Calculated properties

With r2SCAN, we obtain for GaCo3 [I4/mmm, No. 139] a permittivity at 633 nm (ε1) of -7.9 and a permittivity at 633 nm (ε2) of 17.